Calculated properties

When [BF3(OH)]⁻(aq) (tetrahedral, spin multiplicity 1) is calculated with B3LYP-D4/C-PCM with 12 explicit outer waters, the average first-shell B–F distance is 1.431 angstrom, the mean B–OH bond distance is 1.424 angstrom, the n_HB donated to outer-shell waters is 1 and the number of H-bonds accepted from outer-shell waters is 6.